First-principles data

PBEsol on HSE06 geometries run on 4H-SiC (P6₃mc), As–N defect pair (As_Si–N_C), 4H polytype, charge +1, spin 1/2, on the hexagonal site of C and the quasi-cubic site of Si, about Cs symmetry, nucleus: C with 3 Si at 1.88 to 1.91 Å and 1 As at 1.92 Å, 1.92 Å from the atom with the most spin, mean of 2 alike finished: isotropic ¹³C hyperfine coupling constant = 12.3 MHz, anisotropic ¹³C HFC A_aniso (A∥ = A_iso + 2A_aniso) = 4.83 MHz, ∫(ρ↑ − ρ↓) dV over the atom's Voronoi cell = 0.053 electrons